Computed values

Br3IO2Sr4 (space group Cm) by r2SCAN+D3(BJ) (remark: doubtful: it includes the strain energy of another functional's geometry) → mixing energy relative to Sr2OI2 and Sr2OBr2 in the Ibam structure 7.894 meV per atom